Crystal	Space group	System	Theory	Remark	Result
α-alumina	R3̄c, no. 167	complex of zirconium substituting for aluminum and zirconium substituting for aluminum (Zr_Al–Zr_Al), charge +1, spin 1/2, about D3 symmetry, nucleus: Al with 6 O at 1.83 to 2.01 Å, 3.51 Å from the atom with the most spin, mean of 6 alike	PBEsol on HSE06 geometries	the isotropic part lacks core polarization	²⁷Al isotropic hyperfine coupling constant 2.56 MHz; b(²⁷Al) = (A∥ − A_iso)/2 0.40 MHz
hydroxylated h-La₂O₃(0001) (rearranged, surface OH) after OH → Br substitution at 5.0 nm⁻²	-	removal of one surface atom as LaBr3(g), 1.20 nm² cell	rev-vdW-DF2//r2SCAN+rVV10	not checked against measurements; a rebuilt layer, which a real surface needn't reach; an upper bound	ΔE_rem (minimum over sites found, any ligands supplied by the surface) 6.14 eV
ordered InAs₀.₂₅P₀.₇₅	P4̄3m, no. 215	interstitial chromium (Crᵢ), an ordered alloy, in the growth that favours it most, with chemical potentials relative to the elements of -0.47 eV for Cr	r2SCAN+rVV10 with HSE06 band edges	a lower state may be missing; not checked against measurements	formation energy at the VBM for charge state +2 0.85 eV; formation energy at the VBM for charge state +1 0.97 eV; defect formation energy with EF halfway between the VBM and CBM 1.54 eV
diamond-cubic germanium	Fd3̄m, no. 227	arsenic–vacancy pair (E center) (As_Ge–V_Ge), at the measured lattice, charge -1, atom: Ge with 3 Ge at 2.45 to 2.46 Å and 1 As at 2.48 Å, 2.5 Å from the defect	HSE06 ΔSCF on r2SCAN geometries	such values missed their lab check; the ground state's spin is unsure; one k-point can split like atoms by about 0.3 eV	Ge 2p core-electron binding energy shift (ΔCEBE) relative to the pristine lattice -0.11 eV
low quartz (silica)	-	complex of zirconium substituting for silicon and interstitial copper (Zr_Si–Cuᵢ), charge +2, spin 1/2, about C1 symmetry, nucleus: Si with 4 O at 1.59 to 1.66 Å, 2.82 Å from the atom with the most spin	HSE06	-	Voronoi spin population of the atom 0.001 electrons
Sr_Pb at the 180° domain wall parallel to (110) in the tetragonal phase of PbTiO₃	-	with a and b clamped to SrTiO3, charge 0, defect at (0, 0, 0) of the non-polar parent's cell, one defect per 91 Å² of wall	r2SCAN on r2SCAN+rVV10 geometries	not checked against measurements	binding energy of the defect to the domain wall, positive for attraction 0.096 eV; absolute energy difference between the two domains 0.000 eV
cubic yttrium oxide	Ia3̄, no. 206	complex of germanium substituting for yttrium and zirconium substituting for yttrium (Ge_Y–Zr_Y), charge +1, spin 1/2, on the Y site with 6 O at a mean 2.28 Å and the Y site with 6 O at a mean 2.28 Å, about C1 symmetry, nucleus: Y with 6 O at 2.22 to 2.37 Å, 3.81 Å from the atom with the most spin	DD-PBE0 on HSE06 geometries	this charge is never the stable one; the isotropic part lacks core polarization	isotropic hyperfine constant a of yttrium-89 -7.32 MHz; Y-89 axial HFCC b (A∥ = a_iso + 2b) -0.65 MHz
reaction Si2H6* → 2 SiH3* on Si-terminated tetragonal MoSi2(112) precovered with 4.0 N(CH3)2 per nm²	-	1.24 nm² cell	optB88-vdW//rev-vdW-DF2	the same calculation in rev-vdW-DF2 missed its lab check on clean surfaces' barriers; the barrier may be too high, as the path starts above the reactants' lowest state	reaction barrier measured from the adsorbed reactant 1.51 eV; transition-state energy relative to the gas-phase reactant 1.04 eV; ΔETS relative to the clean surface (gas-phase reference for both) 0.84 eV
reaction HfCpN* → Hf(Cp)* + N* on Hf/N-terminated HfN(100)	-	-	harmonic transition-state theory on rev-vdW-DF2	this method missed its lab check on barriers	200 °C forward rate constant, log10(k/s⁻¹) -16.5; 300 °C forward rate constant, log10(k/s⁻¹) -11.4; 400 °C forward rate constant, log10(k/s⁻¹) -7.8; log10(k_rev/s⁻¹) at 300 °C, per site at unit coverages 10.7
Si-Si bond rupture of Si(OH)F-Si under attack by water (with help from NH₃) in aqueous solution, on an edge of a ten-atom cage of silicon with H caps, as on a (100) face (cluster model)	-	3 further explicit waters, etchant at 1 mol/L, associative path	B3LYP-D4/C-PCM	this method missed its lab check	Gibbs free energy rise ΔG (25 °C, between the two barrier-defining points of ωB97M-V) 52.2 kJ/mol
amorphous mixed oxide of indium, gallium and zinc in the atomic proportions 4:1:1	-	O atom (bonded to 3 In and 1 Zn; 3.54 Å from the defect) at interstitial H (charge +1; as a hydroxyl; nearest metals In at 2.6 Å, In at 2.7 Å, In at 2.7 Å, In at 3.0 Å and In at 3.1 Å)	r²SCAN	not checked against measurements; a learned potential made the glass; without the cell's charged background, about 0.2 eV higher per unit of positive charge; with the core hole its sign may differ	initial-state O 1s core-level shift (CLS) from the mean O binding energy in the defect-free film 0.00 eV; initial-state O 1s core-level binding energy shift relative to the same atom in the defect-free structure 0.21 eV
indium gallium oxide (amorphous, 1 In per 2 Ga)	-	Ga atom (bonded to 4 O; 3.85 Å from the defect) at interstitial H (charge -1; as H on metal; nearest metals Ga at 1.7 Å, Ga at 1.9 Å, In at 3.3 Å, Ga at 3.4 Å and Ga at 3.4 Å)	r²SCAN	not checked against measurements; a learned potential made the glass; usually not the lowest form at this charge; without the cell's charged background, about 0.2 eV higher per unit of positive charge; with the core hole its sign may differ	initial-state Ga 1s core-level shift (CLS) from the mean Ga binding energy in the defect-free film -0.07 eV; initial-state Ga 1s core-level binding energy shift relative to the same atom in the defect-free structure 0.01 eV